Ta₄Rh₅In (P4/mmm) / WC (remark: doubtful: it includes the strain energy of another functional's geometry) / formation energy per atom -0.46 eV atom⁻¹